Simulation summary

Q: What does r2SCAN give for the (100) surface plane of Si₂ON₂ (Cmc2₁)?
A: The specific surface energy is 2.7 J/m².

Q: What does r2SCAN give for the (001) surface plane of NdMg₂RuO₆ (Pc) (remark: may be polar)?
A: The specific surface energy is 1.4 J/m².

Q: What does r2SCAN give for the (001) surface plane of Sr₂ZnTeO₆ (C2/m)?
A: The specific surface energy is 1.1 J/m².

Q: What does r²SCAN+rVV10 give for the (100) surface of In2Te2Se (Cc) (remark: may be polar)?
A: The specific surface energy is 0.5 J/m².

Q: What does r2SCAN give for the (101̄0) surface plane of HgTi₃N₂ (P6₃/mmc)?
A: The specific surface energy is 1.7 J/m².

Q: What does r2SCAN give for the (101̄2) surface plane of LiFeAlH₆ (P6₃) (ISPIN = 1) (remark: perhaps lowered by a distortion)?
A: The specific surface energy is 0.8 J/m².

Task: estimate the r²SCAN+rVV10 result for the (001) surface plane of Ag₂MgSnTe₄ (I4̄2m).
Answer: specific surface energy 0.3 J/m²

Q: What does r2SCAN give for the (101̄3) surface plane of La₂GdO₃ (P3̄m1)?
A: The specific surface energy is 1.0 J/m².

Q: What does r2SCAN give for the (001) surface plane of K₂NiH₅ (P4/mmm)?
A: The specific surface energy is 0.3 J/m².

Task: estimate the r2SCAN result for the (211) surface of Nd3Cu3Bi4 (I-43d) (remark: may be polar).
Answer: specific surface energy 0.9 J/m²

Task: estimate the r2SCAN result for the (101̄4) surface plane of Cs₂LiScCl₆ (R3̄m).
Answer: specific surface energy 0.2 J/m²

Task: estimate the r2SCAN result for the (011̄1) surface plane of Mn₃Nb₆O₁₁ (P3̄m1) (remark: may be polar).
Answer: specific surface energy 1.5 J/m²